Simulation summary

At the rSCAN level, Pt2B (Pnnm) shows a density of states within about 0.2 eV of the Fermi level of 0.215 states/eV per atom. At the DFT (PBEsol) level, TaHfSi2P2 (P4mm) (on the lattice of TaNbSi2P2) shows a density of states within about 0.2 eV of the Fermi level of 0.202 states/eV per atom, a Drude plasma energy (mean over directions) of 4.112 eV, a Drude plasma energy (in the basal plane) of 4.747 eV, a Drude plasma energy (along c) of 2.376 eV, a resistivity times mean free path, ρλ (mean over directions) of 20.59 10⁻¹⁶ Ω m² and a resistivity times mean free path, ρλ (in the basal plane) of 15.93 10⁻¹⁶ Ω m². According to mBEEF, CdCu (P-6m2) has a density of states within about 0.2 eV of the Fermi level of 0.309 states/eV per atom and a mean Fermi velocity of 11.96 10⁵ m/s. At the r2SCAN-L level, Cu2HgGeS2Te2 (Fmm2) (+1.6% equibiaxial strain in (010)) shows a density of states within about 0.2 eV of the Fermi level of 0.142 states/eV per atom, an energy relative to the unstrained cell of 3.894 meV/atom and a mean in-plane stress, positive in tension of 1.628 GPa.